Calculated properties

[rMS-RPBEl] Rb2CaHgF6 [Fm-3m]: effective mass of electrons = 0.81 m_0